First-principles data

Calculations on diffusion of the pair of substitutional Ti and a vacancy on Al sites along the coincidence interface of Al3Sc(111) with Ta-terminated WC-type TaN(0001) (matched at 1:4 surface cells, rotated by 0°, TaN strained by -1.6% and -1.6%) with r²SCAN (remark: this method missed its lab check; an idealized interface; not relaxed in its magnetic state) yield an E_seg relative to the same defect in bulk Al3Sc (negative = bound) of 0.26 eV.
Calculations on diffusion of the interstitial N along the coincidence interface of Al3Sc(111) with Ru(0001) (matched at 3:13 surface cells, rotated by 16.1°, Ru strained by 2.7% and 2.7%) with RPBE (remark: the same calculation in r2SCAN missed its lab check; an idealized interface) yield an E_seg relative to the same defect in bulk Al3Sc (negative = bound) of -0.59 eV.